Q: What does DFT-r2SCAN give for lithium radium barium hydride (Li2RaBaH6) (P4/mmm, #123)?
A: The total (electronic + ionic) dielectric constant ε0 for screening of a point charge is 13.6.

Task: estimate the DFT-r2SCAN result for ZrSiO4 (I41/amd).
Answer: total (electronic + ionic) dielectric constant ε0 for screening of a point charge 12.4

Task: estimate the DFT-r2SCAN result for potassium lutetium oxide (KLuO2) (R-3m, #166).
Answer: total (electronic + ionic) dielectric constant ε0 for screening of a point charge 13.3

Q: What does r2SCAN+rVV10 give for Ag2S (Cmcm)?
A: The total (electronic + ionic) dielectric constant ε0 for screening of a point charge is 16.8.

Task: estimate the DFT-r2SCAN result for NaYO2 (sodium yttrium oxide) (C2/m, #12).
Answer: total (electronic + ionic) dielectric constant ε0 for screening of a point charge 15.9

Q: What does DFT-r2SCAN give for Sr2OI2 (Ibam)?
A: The total (electronic + ionic) dielectric constant ε0 for screening of a point charge is 9.9.

Task: estimate the r2SCAN+rVV10 result for cesium calcium hydride (Cs2CaH4) (I4/mmm, #139).
Answer: total (electronic + ionic) dielectric constant ε0 for screening of a point charge 7.5